* hexagonal Si3N4 in P63/m, No. 176, under a pressure of 20 GPa, starting symmetry P63/m: PET-MAD-S 1.6 (machine-learned potential) enthalpy relative to the I-43d structure 3.69 meV/atom